DFT-r2SCAN predicts that an In atom (bonded to 4 O; 3.34 Å from the defect) at an O vacancy holding one H (charge +1; as H on metal; the missing O was bonded to 1 In, 1 Ga and 2 Zn; nearest metals Zn at 1.7 Å, Zn at 1.9 Å, Ga at 2.2 Å, In at 2.5 Å and Zn at 3.1 Å) in low-density amorphous structure of InGaZnO4 at 4.75 grams per cubic centimetre (remark: such values missed their lab check, which had only other elements; a learned potential made the glass) has a ¹¹⁵In quadrupole coupling C_Q (eQV_zz/h) of -399 MHz and an electric-field-gradient (EFG) asymmetry η of 0.52.